First-principles data

Crystal & Space group & Theory & Formation energy [eV per atom] \\
\hline
Sc$_4$Te$_5$ & C2/m & r2SCAN & -1.4 \\